Relaxed structures from a DFT study of an O vacancy near the interface of amorphous SiO2 on monolayer MoS2

They can include metastable forms and reference structures, such as a clean host or a free molecule. Learned potentials proposed many of the starting structures, and made any amorphous part.

A periodic cell (H8Mo16O85S32Si41, charge +2), relaxed in r2SCAN+rVV10:
182
Lattice="12.6898 0 0 0 10.9897 0 0 0 22.2049" pbc="T T T"
S 0.978 0.016 1.646
S 7.291 0.018 1.646
S 10.481 0.007 1.622
S 8.886 2.757 1.632
S 12.075 2.761 1.625
S 0.977 5.52 1.64
S 10.477 5.509 1.622
S 8.886 8.261 1.627
S 12.074 8.256 1.636
S 4.133 0.022 1.663
S 2.556 2.772 1.652
S 5.714 2.767 1.657
S 4.136 5.519 1.664
S 7.293 5.504 1.651
S 2.57 8.267 1.688
S 5.712 8.265 1.655
Mo 7.308 1.849 3.196
Mo 10.48 1.842 3.172
Mo 0.963 1.852 3.191
Mo 4.133 1.854 3.21
Mo 2.547 4.6 3.206
Mo 5.717 4.594 3.211
Mo 8.895 4.59 3.18
Mo 12.065 4.6 3.171
Mo 0.959 7.345 3.197
Mo 4.144 7.345 3.223
Mo 7.31 7.345 3.185
Mo 10.474 7.341 3.17
Mo 2.551 10.102 3.22
Mo 5.717 10.094 3.212
Mo 8.889 10.085 3.177
Mo 12.068 10.089 3.18
S 7.319 0.017 4.744
S 10.475 0.008 4.706
S 8.908 2.76 4.732
S 12.059 2.773 4.705
S 0.949 5.511 4.745
S 7.319 5.511 4.741
S 10.479 5.512 4.717
S 8.896 8.254 4.718
S 12.054 8.259 4.734
S 0.949 0.027 4.75
S 4.137 0.028 4.766
S 2.541 2.767 4.756
S 5.728 2.762 4.759
S 4.135 5.507 4.768
S 2.544 8.261 4.763
S 5.739 8.26 4.756
O 10.91 1.521 7.129
O 4.329 9.317 7.542
H 10.504 0.771 7.577
O 9.372 8.979 7.64
O 10.818 4.118 7.675
H 9.975 8.214 7.711
H 4.16 8.397 7.769
O 0.457 2.833 7.855
O 10.999 6.786 7.862
O 6.938 9.781 7.936
H 11.897 7.122 7.956
Si 11.52 2.71 8.055
O 5.048 0.65 8.47
Si 5.435 10.072 8.477
O 2.938 2.195 8.7
Si 10.732 5.39 8.697
Si 8.164 9.041 8.72
Si 1.402 2.397 9.126
O 9.242 5.44 9.287
O 7.735 7.573 9.257
Si 4.37 1.802 9.384
O 5.395 3.039 9.431
O 11.241 2.369 9.623
O 6.572 5.274 9.606
O 0.746 0.991 9.673
O 11.942 5.23 9.74
Si 7.904 6.119 9.928
O 5.444 9.525 9.988
O 8.577 9.913 10.001
O 3.968 5.075 10.124
O 1.233 3.523 10.29
Si 5.417 4.393 10.315
O 1.614 6.125 10.331
O 11.002 10.854 10.34
Si 11.982 1.149 10.417
O 3.782 7.613 10.512
Si 0.548 4.945 10.662
O 4.127 1.432 10.934
Si 3.124 6.2 10.903
Si 9.504 10.756 10.989
O 8.885 1.268 11.122
Si 4.437 8.945 11.102
O 3.245 10.013 11.356
O 8.02 6.074 11.542
O 5.579 4.235 11.929
O 12.307 1.528 11.951
O 10.495 5.882 12.018
Si 3.545 0.447 12.069
O 8.987 3.647 12.234
O 0.184 5.043 12.243
Si 8.434 2.137 12.422
O 0.573 10.1 12.438
Si 9.07 5.255 12.463
O 3.139 5.989 12.505
O 5.312 8.747 12.451
O 9.54 10.079 12.464
O 6.812 2.122 12.55
O 2.212 1.128 12.672
O 12.404 7.631 12.65
Si 0.66 0.683 12.856
Si 11.838 6.134 12.882
O 4.686 0.18 13.196
Si 5.893 3.289 13.22
Si 0.604 8.769 13.36
O 2.132 8.216 13.513
Si 5.631 9.891 13.577
O 7.18 10.312 13.613
O 8.973 1.303 13.718
Si 8.753 10.675 13.771
Si 2.753 6.761 13.873
O 8.907 5.568 14.027
O 6.863 4.053 14.312
O 0.191 0.862 14.382
O 11.447 6.024 14.45
O 1.615 5.955 14.715
O 4.107 6.884 14.761
O 0.055 9.231 14.828
O 2.954 3.799 14.901
Si 4.298 2.921 15.048
O 5.242 9.279 15.013
Si 9.973 6.055 15.137
O 9.363 10.061 15.12
Si 0.368 10.681 15.495
O 3.868 1.455 15.587
O 9.378 7.478 15.61
Si 1.932 4.737 15.739
Si 4.705 7.965 15.796
Si 6.836 3.813 15.93
O 1.916 10.703 15.953
O 5.252 3.581 16.224
O 7.666 2.458 16.304
O 0.657 3.872 16.273
Si 9.23 8.938 16.271
O 10.054 5.037 16.39
O 12.112 0.043 16.716
Si 2.863 0.806 16.675
O 5.918 7.4 16.733
O 7.487 4.997 16.839
O 3.537 8.464 16.804
O 7.802 9.176 17.038
O 2.66 5.34 17.063
O 9.827 1.241 17.235
O 10.452 9.025 17.309
O 1.978 1.93 17.422
Si 8.514 2.083 17.645
Si 8.96 4.91 17.575
Si 0.783 3 17.663
O 3.71 0.003 17.788
Si 11.287 0.88 17.81
Si 6.632 8.365 17.846
O 12.124 2.236 18.126
Si 3.807 9.409 18.095
O 9.021 3.48 18.325
H 6.988 0.641 18.442
O 5.392 9.217 18.504
Si 2.241 5.309 18.637
O 9.284 6.075 18.633
O 7.601 1.318 18.74
O 1.242 4.03 18.832
Si 11.047 9.232 18.793
O 12.571 8.692 18.898
O 1.459 6.643 19.065
O 7.389 7.715 19.121
O 11.1 10.845 19.077
H 4.281 4.662 19.215
O 2.643 9.018 19.16
Si 1.284 8.176 19.52
O 3.571 5.211 19.561
Si 8.86 7.257 19.648
O 10.001 8.416 19.757
O 1.11 8.3 21.139
O 8.711 6.694 21.171
H 8.085 5.97 21.261
H 1.952 8.336 21.603

A periodic cell (H8Mo16O85S32Si41, charge +1, net moment 1 μB), relaxed in r2SCAN+rVV10:
182
Lattice="12.6898 0 0 0 10.9897 0 0 0 22.2049" pbc="T T T"
S 0.726 0.043 1.484
S 3.896 0.045 1.477
S 7.071 0.043 1.479
S 10.247 0.036 1.477
S 2.313 2.799 1.478
S 5.491 2.793 1.478
S 8.664 2.788 1.477
S 11.835 2.792 1.474
S 0.732 5.545 1.486
S 3.9 5.536 1.488
S 7.073 5.532 1.49
S 10.254 5.536 1.486
S 2.327 8.28 1.523
S 5.489 8.284 1.488
S 8.664 8.288 1.486
S 11.826 8.278 1.493
Mo 0.732 1.876 3.034
Mo 3.902 1.88 3.029
Mo 7.076 1.875 3.035
Mo 10.249 1.871 3.033
Mo 2.315 4.623 3.046
Mo 5.488 4.618 3.042
Mo 8.666 4.615 3.038
Mo 11.836 4.624 3.035
Mo 7.082 7.368 3.039
Mo 10.243 7.366 3.045
Mo 2.314 10.128 3.047
Mo 5.484 10.124 3.037
Mo 8.656 10.113 3.036
Mo 11.831 10.115 3.042
Mo 0.725 7.367 3.053
Mo 3.91 7.362 3.051
S 7.071 0.046 4.594
S 10.235 0.036 4.579
S 0.724 0.051 4.602
S 3.898 0.063 4.587
S 2.317 2.787 4.594
S 5.489 2.786 4.594
S 8.666 2.784 4.595
S 11.837 2.798 4.574
S 0.724 5.534 4.607
S 3.904 5.53 4.604
S 7.08 5.532 4.595
S 10.245 5.53 4.594
S 2.318 8.29 4.606
S 5.497 8.286 4.59
S 8.657 8.284 4.6
S 11.827 8.285 4.606
H 4.795 9.054 6.707
H 11.738 6.671 7.029
O 11.11 1.366 7.089
O 4.585 9.755 7.336
H 10.825 0.511 7.428
O 11.018 3.958 7.645
H 10.285 8.488 7.613
O 11.068 6.652 7.722
O 9.751 9.293 7.711
O 0.661 2.687 7.863
Si 11.718 2.542 8
O 7.188 9.873 7.972
Si 5.661 10.118 8.473
Si 10.923 5.275 8.584
Si 8.457 9.158 8.669
O 3.15 2.102 8.805
O 5.384 0.657 8.926
O 8.159 7.613 9.048
Si 1.592 2.298 9.142
O 9.46 5.333 9.282
O 5.513 3.197 9.37
O 6.781 5.429 9.382
Si 4.578 1.891 9.553
O 11.435 2.221 9.591
O 0.969 0.889 9.728
O 12.092 5.15 9.691
Si 8.161 6.179 9.737
O 5.509 9.176 9.783
Si 5.618 4.605 10.123
O 4.208 5.346 10.142
O 8.72 9.911 10.081
O 1.388 3.448 10.29
O 1.745 6.056 10.341
Si 12.191 1.044 10.416
O 11.229 10.722 10.396
Si 0.687 4.87 10.616
O 3.604 7.774 10.876
Si 3.193 6.245 11.016
Si 9.735 10.694 11.014
O 9.208 1.282 11.106
Si 4.55 9.037 11.061
O 4.344 1.785 11.162
O 3.574 10.316 11.227
O 8.18 6.202 11.388
O 5.981 4.444 11.725
O 12.454 1.441 11.962
O 10.627 5.718 11.953
Si 3.757 0.643 12.151
O 0.305 4.998 12.209
O 8.572 3.74 12.333
O 6.955 2.035 12.445
Si 8.59 1.996 12.383
Si 9.137 5.396 12.385
O 5.497 8.916 12.373
O 0.811 10.039 12.487
O 9.68 10.076 12.517
O 3.169 5.819 12.587
O 12.459 7.613 12.623
O 2.346 1.165 12.727
Si 6.776 3.601 12.78
Si 11.963 6.085 12.824
Si 0.827 0.635 12.886
O 4.796 0.266 13.347
Si 0.695 8.704 13.398
O 2.156 8.034 13.617
Si 5.742 9.949 13.602
O 9.135 1.3 13.721
O 7.299 10.382 13.651
Si 8.877 10.653 13.82
O 8.949 5.615 13.951
Si 2.797 6.581 13.974
O 6.633 4.011 14.297
O 0.3 0.811 14.392
O 11.505 6.005 14.372
O 4.173 6.797 14.802
O 0.103 9.204 14.839
O 1.685 5.768 14.854
O 5.368 9.194 14.966
Si 10.05 6.061 15.088
O 9.443 10.048 15.174
O 9.428 7.47 15.537
Si 0.384 10.655 15.538
O 3.148 3.924 15.797
Si 4.774 7.927 15.786
Si 6.932 3.768 15.898
O 7.851 2.441 16.087
O 1.888 10.684 16.122
Si 1.836 4.801 16.154
O 10.203 5.015 16.3
Si 9.259 8.889 16.295
O 3.867 1.478 16.433
O 0.622 3.759 16.511
O 5.551 3.551 16.635
O 7.682 5.008 16.624
O 12.02 0.056 16.66
O 5.964 7.333 16.73
O 3.599 8.476 16.747
Si 4.047 3.053 16.843
O 7.825 9.098 17.035
Si 2.687 0.636 17.166
O 10.488 8.919 17.309
O 9.676 0.975 17.378
Si 8.478 2.03 17.544
Si 9.083 4.862 17.468
O 2.082 5.678 17.503
Si 11.2 0.742 17.863
O 1.667 1.687 17.852
Si 0.583 2.892 17.913
Si 6.665 8.281 17.87
O 11.851 2.183 18.207
O 9.088 3.411 18.171
Si 3.773 9.121 18.229
O 3.355 10.68 18.277
O 7.256 1.437 18.413
O 9.374 6.013 18.533
O 5.387 9.054 18.551
O 12.64 8.493 18.739
Si 11.122 9.06 18.788
O 0.954 3.92 19.105
Si 1.879 5.265 19.075
O 7.461 7.616 19.105
O 11.176 10.667 19.097
O 2.719 8.356 19.187
H 7.41 1.035 19.27
Si 8.921 7.116 19.633
O 3.354 5.009 19.691
Si 1.194 8.059 19.703
O 10.088 8.251 19.751
O 1.111 6.445 19.868
H 3.453 4.947 20.645
O 8.772 6.491 21.105
O 0.898 8.877 21.057
H 7.957 6.045 21.353
H 1.556 8.833 21.763

A periodic cell (H8Mo16O85S32Si41, charge +1, net moment 1 μB), relaxed in r2SCAN+rVV10:
182
Lattice="12.6898 0 0 0 10.9897 0 0 0 22.2049" pbc="T T T"
S 0.746 0.068 1.5
S 3.916 0.071 1.492
S 7.092 0.069 1.493
S 10.269 0.063 1.495
S 2.333 2.826 1.494
S 5.512 2.82 1.493
S 8.686 2.814 1.495
S 11.856 2.818 1.494
S 0.753 5.57 1.505
S 3.921 5.562 1.505
S 7.096 5.558 1.505
S 10.277 5.561 1.508
S 2.346 8.306 1.54
S 5.51 8.307 1.504
S 8.687 8.312 1.502
S 11.848 8.304 1.513
Mo 3.923 1.906 3.043
Mo 0.753 1.901 3.052
Mo 7.097 1.9 3.051
Mo 10.269 1.897 3.052
Mo 2.338 4.649 3.063
Mo 5.508 4.645 3.058
Mo 8.688 4.64 3.057
Mo 11.858 4.649 3.057
Mo 0.746 7.393 3.073
Mo 3.93 7.386 3.069
Mo 7.105 7.393 3.055
Mo 10.265 7.392 3.065
Mo 5.505 10.15 3.051
Mo 8.677 10.139 3.052
Mo 11.852 10.141 3.061
Mo 2.335 10.153 3.062
S 0.747 0.076 4.618
S 3.919 0.089 4.6
S 7.091 0.071 4.609
S 10.254 0.062 4.598
S 2.34 2.813 4.61
S 5.509 2.812 4.609
S 8.685 2.808 4.613
S 11.859 2.82 4.595
S 0.747 5.56 4.626
S 3.926 5.555 4.623
S 7.1 5.558 4.611
S 10.266 5.555 4.615
S 2.34 8.317 4.623
S 5.519 8.31 4.602
S 8.677 8.311 4.617
S 11.848 8.311 4.626
H 4.923 9.133 6.661
O 11.178 1.34 7.145
H 11.781 6.621 7.062
O 4.707 9.825 7.299
H 10.909 0.472 7.466
H 10.37 8.527 7.617
O 11.061 3.927 7.694
O 9.837 9.328 7.737
O 11.123 6.623 7.767
O 0.714 2.684 7.926
O 7.29 9.95 8.037
Si 11.772 2.519 8.055
Si 5.74 10.153 8.481
Si 10.941 5.248 8.621
Si 8.539 9.164 8.688
O 3.199 2.134 8.863
O 5.439 0.675 8.973
O 8.194 7.607 8.964
Si 1.642 2.313 9.209
O 9.446 5.305 9.258
O 5.555 3.221 9.42
O 6.735 5.486 9.379
Si 4.631 1.908 9.594
O 11.499 2.205 9.652
Si 8.157 6.187 9.682
O 5.538 9.154 9.745
O 1.047 0.896 9.805
O 12.076 5.12 9.77
O 8.833 9.813 10.149
Si 5.622 4.633 10.169
O 4.179 5.309 10.256
O 1.409 3.453 10.364
O 11.326 10.701 10.429
Si 12.264 1.038 10.481
O 1.712 6.054 10.468
Si 0.665 4.851 10.71
O 3.602 7.769 10.847
Si 4.578 9.011 11.02
Si 9.835 10.655 11.047
O 9.283 1.239 11.104
Si 3.178 6.256 11.098
O 4.403 1.784 11.203
O 3.628 10.308 11.199
O 8.187 6.232 11.325
O 6.037 4.474 11.764
O 12.507 1.427 12.039
O 10.618 5.757 11.986
Si 3.823 0.61 12.15
Si 8.641 1.987 12.348
O 8.614 3.737 12.312
O 0.261 4.948 12.305
Si 9.112 5.423 12.341
O 5.524 8.849 12.331
O 7.004 2.015 12.361
O 0.794 10.024 12.541
O 9.815 10.086 12.57
O 2.415 1.121 12.741
O 3.175 5.923 12.694
Si 6.818 3.562 12.772
O 12.487 7.559 12.762
Si 0.895 0.614 12.943
Si 11.929 6.049 12.925
O 4.86 0.189 13.335
Si 0.674 8.716 13.488
Si 5.828 9.881 13.544
O 7.371 10.353 13.518
O 9.142 1.313 13.72
O 2.175 8.146 13.738
Si 8.923 10.658 13.813
O 8.812 5.701 13.878
Si 2.793 6.682 14.082
O 6.733 3.885 14.311
O 11.372 5.933 14.446
O 0.494 0.806 14.484
O 1.633 5.915 14.942
O 4.159 6.845 14.947
O 5.559 9.124 14.93
O 0.003 9.23 14.887
Si 9.874 6.043 15.077
O 9.397 10.063 15.202
Si 3.994 2.658 15.296
O 2.789 3.714 15.301
O 9.316 7.471 15.549
Si 0.223 10.67 15.621
Si 4.84 8.001 15.85
O 3.486 1.239 15.882
Si 6.704 3.586 15.931
Si 1.788 4.731 16.053
O 9.824 4.941 16.244
O 7.63 2.301 16.296
O 5.164 3.273 16.271
Si 9.262 8.892 16.313
O 11.666 0.213 16.457
O 0.46 3.882 16.493
O 1.513 10.598 16.584
O 3.699 8.745 16.718
O 7.286 4.848 16.763
O 5.957 7.428 16.893
Si 2.557 0.73 17.105
O 7.881 9.155 17.133
O 10.56 8.87 17.243
O 2.4 5.348 17.426
Si 8.77 4.857 17.48
O 9.515 1.002 17.626
O 1.771 1.969 17.765
Si 8.3 2.036 17.779
Si 11.092 0.771 17.858
Si 0.509 2.993 17.881
Si 6.686 8.415 17.98
O 3.514 0.009 18.182
O 11.85 2.167 18.189
Si 3.851 9.414 18.194
O 8.895 3.466 18.285
O 9.097 6.107 18.417
O 5.457 9.332 18.561
H 6.691 0.75 18.733
O 0.005 8.446 18.699
Si 11.182 9.019 18.731
O 7.19 1.563 18.844
Si 2.03 5.153 19.02
O 11.263 10.629 19.015
O 0.856 4.016 19.081
O 2.768 8.687 19.136
O 7.417 7.801 19.28
Si 8.881 7.165 19.635
Si 1.315 8.114 19.62
H 3.762 3.899 19.711
O 1.469 6.51 19.657
O 10.126 8.217 19.679
O 3.341 4.747 19.869
O 0.925 8.764 21.038
O 8.848 6.461 21.074
H 8.042 6.042 21.394
H 1.562 8.705 21.763

A periodic cell (H8Mo16O85S32Si41, charge +2), relaxed in r2SCAN+rVV10:
182
Lattice="12.6898 0 0 0 10.9897 0 0 0 22.2049" pbc="T T T"
S 3.851 0.079 1.442
S 7.029 0.078 1.447
S 2.266 2.834 1.447
S 5.448 2.827 1.445
S 0.677 0.078 1.455
S 10.204 0.072 1.452
S 8.623 2.824 1.452
S 11.789 2.828 1.452
S 0.684 5.578 1.464
S 3.854 5.568 1.455
S 7.036 5.569 1.459
S 10.216 5.568 1.47
S 2.277 8.314 1.491
S 5.446 8.317 1.456
S 8.624 8.319 1.458
S 11.781 8.312 1.47
Mo 0.687 1.909 3.007
Mo 3.858 1.915 2.995
Mo 7.032 1.909 3.005
Mo 10.205 1.906 3.009
Mo 8.623 4.65 3.014
Mo 2.271 4.657 3.017
Mo 5.444 4.653 3.007
Mo 11.793 4.656 3.018
Mo 0.68 7.402 3.028
Mo 3.864 7.397 3.017
Mo 7.038 7.404 3.011
Mo 10.201 7.4 3.024
Mo 8.613 10.149 3.006
Mo 2.269 10.162 3.012
Mo 5.439 10.159 3.002
Mo 11.787 10.15 3.017
S 0.684 0.083 4.572
S 3.852 0.097 4.55
S 7.025 0.08 4.562
S 10.189 0.072 4.556
S 2.276 2.821 4.563
S 5.443 2.822 4.56
S 8.618 2.817 4.569
S 11.795 2.826 4.555
S 0.684 5.569 4.584
S 3.863 5.565 4.571
S 7.032 5.567 4.565
S 10.2 5.563 4.576
S 2.277 8.327 4.574
S 5.449 8.321 4.556
S 8.611 8.321 4.574
S 11.784 8.321 4.584
H 4.95 9.265 6.617
H 11.795 6.56 7.001
O 11.271 1.267 7.117
O 4.769 9.963 7.26
H 10.859 0.452 7.428
H 10.412 8.602 7.566
O 11.078 3.867 7.686
O 11.153 6.571 7.721
O 9.863 9.383 7.728
O 0.743 2.651 7.926
Si 11.802 2.463 8.039
O 7.322 9.966 8.095
Si 5.764 10.187 8.493
Si 10.974 5.207 8.587
Si 8.584 9.164 8.693
O 3.226 2.101 8.864
O 8.256 7.598 8.923
O 5.501 0.692 9.06
Si 1.671 2.288 9.207
O 9.486 5.281 9.247
O 6.782 5.492 9.332
O 5.537 3.266 9.391
Si 4.655 1.933 9.609
O 11.519 2.143 9.636
Si 8.205 6.181 9.644
O 12.11 5.089 9.739
O 5.471 9.136 9.701
O 1.09 0.876 9.827
Si 5.649 4.679 10.128
O 4.245 5.423 10.245
O 8.896 9.753 10.177
O 1.448 3.44 10.357
O 1.746 6.048 10.434
Si 12.3 1.005 10.487
O 11.391 10.646 10.484
Si 0.702 4.841 10.675
O 3.542 7.84 10.938
Si 4.559 9.06 11.014
O 9.351 1.198 11.088
Si 3.189 6.295 11.093
Si 9.889 10.606 11.07
O 4.422 1.862 11.229
O 3.645 10.384 11.203
O 8.211 6.228 11.296
O 6.071 4.483 11.722
O 10.646 5.778 11.94
O 12.538 1.429 12.043
Si 3.845 0.674 12.16
O 7.054 1.998 12.271
Si 8.691 1.962 12.305
O 8.648 3.728 12.274
O 0.294 4.97 12.272
Si 9.147 5.427 12.303
O 5.537 8.933 12.308
O 0.889 10.051 12.556
O 9.827 10.067 12.606
Si 6.879 3.546 12.677
O 3.172 5.912 12.688
O 12.521 7.596 12.683
O 2.451 1.188 12.791
Si 11.963 6.085 12.856
Si 0.938 0.644 12.952
O 4.874 0.267 13.367
Si 0.689 8.729 13.464
Si 5.826 9.931 13.547
O 7.373 10.384 13.556
O 9.162 1.321 13.704
O 2.155 8.112 13.798
Si 8.932 10.667 13.832
O 8.862 5.662 13.855
Si 2.804 6.656 14.08
O 6.689 3.792 14.237
O 11.425 6.004 14.388
O 0.523 0.821 14.499
O 12.659 9.242 14.844
O 1.677 5.821 14.944
O 5.517 9.143 14.911
Si 9.931 6.075 15.028
O 4.163 6.824 14.953
O 9.388 10.091 15.238
O 9.323 7.486 15.494
O 2.896 3.724 15.605
Si 0.19 10.666 15.595
Si 6.885 3.553 15.836
Si 4.841 8.003 15.837
Si 3.937 2.674 16.058
O 3.597 1.154 16.158
O 7.794 2.273 16.201
Si 1.744 4.785 16.173
O 9.955 4.979 16.206
O 5.365 3.2 16.334
Si 9.259 8.882 16.311
O 11.648 0.217 16.446
O 0.482 3.836 16.56
O 7.42 4.832 16.648
O 1.47 10.554 16.588
O 3.696 8.729 16.723
O 5.966 7.412 16.858
O 7.883 9.116 17.144
O 10.566 8.835 17.234
Si 2.491 0.577 17.278
Si 8.888 4.857 17.422
O 2.275 5.46 17.54
O 9.534 0.928 17.749
Si 8.372 2.026 17.729
O 1.806 1.934 17.812
Si 11.12 0.698 17.895
Si 0.514 2.945 17.955
Si 6.688 8.369 17.986
O 11.88 2.09 18.241
O 9.014 3.45 18.199
Si 3.83 9.249 18.261
O 9.153 6.095 18.379
O 3.367 10.811 18.372
O 7.078 1.585 18.579
O 5.426 9.21 18.612
O 0.006 8.301 18.678
Si 11.202 8.933 18.722
O 11.354 10.538 19.012
Si 1.967 5.147 19.137
O 2.773 8.406 19.129
O 0.843 3.961 19.154
O 7.424 7.729 19.269
H 7.145 1.33 19.503
Si 8.893 7.112 19.626
O 3.384 4.655 19.727
Si 1.276 8.023 19.672
O 10.131 8.173 19.679
O 1.351 6.418 19.893
H 3.513 4.601 20.679
O 8.855 6.352 21.032
O 0.903 8.873 20.978
H 8.025 6.081 21.437
H 1.489 8.837 21.749

A periodic cell (H8Mo16O85S32Si41, charge +2), relaxed in r2SCAN+rVV10:
182
Lattice="12.6898 0 0 0 10.9897 0 0 0 22.2049" pbc="T T T"
S 0.707 0.12 1.4
S 3.887 0.124 1.393
S 7.066 0.12 1.4
S 10.237 0.116 1.407
S 2.3 2.876 1.399
S 5.481 2.87 1.397
S 8.654 2.869 1.405
S 11.82 2.872 1.403
S 0.714 5.62 1.413
S 3.888 5.612 1.405
S 7.069 5.615 1.411
S 10.244 5.616 1.423
S 2.306 8.355 1.431
S 5.481 8.361 1.406
S 8.655 8.357 1.41
S 11.809 8.356 1.425
Mo 3.891 1.958 2.949
Mo 0.719 1.952 2.955
Mo 7.064 1.953 2.957
Mo 10.237 1.951 2.961
Mo 2.303 4.701 2.966
Mo 5.478 4.696 2.959
Mo 8.655 4.696 2.968
Mo 11.823 4.7 2.969
Mo 0.712 7.446 2.977
Mo 3.898 7.444 2.966
Mo 7.067 7.449 2.966
Mo 10.232 7.443 2.981
Mo 2.3 10.202 2.954
Mo 5.475 10.198 2.952
Mo 8.647 10.191 2.961
Mo 11.821 10.194 2.97
S 0.723 0.124 4.517
S 3.88 0.131 4.496
S 7.06 0.122 4.513
S 10.226 0.119 4.515
S 2.306 2.865 4.514
S 5.475 2.865 4.513
S 8.65 2.862 4.521
S 11.827 2.868 4.507
S 0.717 5.613 4.532
S 3.894 5.611 4.519
S 7.062 5.612 4.518
S 10.233 5.606 4.533
S 2.308 8.37 4.519
S 5.477 8.37 4.52
S 8.642 8.365 4.529
S 11.818 8.365 4.537
H 5.01 10.023 6.661
O 11.732 1.165 7.136
H 12.089 6.507 7.145
H 10.952 0.605 7.219
O 4.978 10.618 7.417
H 10.473 8.593 7.647
O 11.308 3.785 7.707
O 11.352 6.49 7.765
O 9.881 9.341 7.81
Si 12.038 2.4 8.113
O 0.985 2.611 8.165
O 7.408 9.977 8.34
Si 11.094 5.122 8.604
Si 5.894 10.37 8.706
Si 8.665 9.087 8.843
O 8.307 7.522 8.984
O 9.548 5.194 9.096
O 6.808 5.452 9.338
O 3.331 1.917 9.438
Si 1.752 2.226 9.538
O 5.795 0.788 9.559
O 5.42 3.402 9.585
Si 8.284 6.056 9.622
O 11.581 2.047 9.66
O 5.309 9.211 9.687
O 12.134 4.984 9.849
Si 4.831 1.986 9.951
O 1.122 0.814 10.07
Si 5.658 4.844 10.274
O 4.364 5.785 10.303
O 9.014 9.58 10.346
O 1.762 6.025 10.48
Si 12.287 0.95 10.617
O 1.493 3.423 10.624
O 11.457 10.556 10.655
Si 0.71 4.839 10.826
O 3.307 8.083 10.987
Si 4.462 9.192 11.044
Si 3.16 6.482 11.122
O 9.422 1.097 11.167
O 8.29 5.94 11.241
Si 9.937 10.534 11.221
O 3.777 10.668 11.266
O 4.793 2.058 11.783
O 5.919 4.477 11.868
O 10.681 6.094 11.966
O 7.31 2.264 12.105
O 9.541 3.616 12.08
O 12.51 1.463 12.164
Si 9.335 5.238 12.232
Si 8.922 2.137 12.293
O 5.434 8.94 12.322
O 0.271 5.048 12.397
Si 3.905 0.735 12.463
Si 6.04 3.063 12.606
O 1.037 10.155 12.644
O 3.199 6.073 12.706
O 12.679 7.662 12.785
O 9.873 10.059 12.775
O 2.49 1.36 12.858
Si 11.959 6.217 12.944
Si 0.979 0.747 13.032
O 7.34 10.437 13.425
Si 0.815 8.819 13.532
O 4.837 0.149 13.626
Si 5.865 9.843 13.598
O 9.13 1.384 13.735
O 8.854 5.464 13.752
O 2.296 8.263 13.905
Si 8.874 10.752 13.861
Si 2.849 6.757 14.127
O 5.935 3.152 14.217
O 11.339 6.099 14.452
O 0.623 0.895 14.598
O 1.649 5.959 14.925
O 5.733 8.966 14.932
O 0.041 9.301 14.884
Si 9.777 6.05 14.951
O 4.181 6.798 15.047
O 9.086 7.471 15.338
O 9.127 10.137 15.308
O 2.773 3.719 15.377
Si 0.132 10.728 15.619
Si 6.382 3.274 15.816
O 3.475 1.038 15.875
Si 4.907 7.964 15.904
Si 1.754 4.825 16.055
Si 3.507 2.616 16.247
O 9.698 4.994 16.172
Si 9.112 8.817 16.244
O 11.468 0.219 16.293
O 7.382 2.077 16.278
O 7.084 4.672 16.256
O 0.468 3.91 16.519
O 4.966 3.101 16.642
O 3.769 8.847 16.672
O 1.26 10.672 16.802
O 5.909 7.37 17.038
O 10.512 8.716 17.038
Si 2.559 0.521 17.132
Si 8.444 4.869 17.194
O 7.849 9.04 17.253
O 2.373 5.395 17.444
O 2.215 2.183 17.497
O 9.619 1.311 17.664
Si 8.178 2.018 17.724
Si 11.098 0.731 17.779
Si 0.661 2.983 17.849
O 12.238 1.88 18.129
O 8.505 3.56 18.133
O 8.58 6.176 18.113
Si 6.641 8.368 18.13
Si 3.821 9.294 18.244
O 3.387 10.874 18.318
Si 11.089 8.875 18.541
O 12.624 8.346 18.561
O 7.167 1.27 18.724
O 5.374 9.242 18.697
O 11.137 10.494 18.837
O 2.688 8.465 19.02
O 1.018 3.894 19.109
Si 2.049 5.18 19.051
Si 8.76 7.031 19.5
O 7.334 7.828 19.485
Si 1.194 8.041 19.549
O 10.06 8.021 19.465
H 7.41 1.085 19.634
O 3.466 4.843 19.728
O 1.284 6.426 19.7
H 3.568 4.88 20.685
O 8.937 6.111 20.797
O 0.832 8.822 20.9
H 8.167 5.753 21.25
H 1.429 8.766 21.66
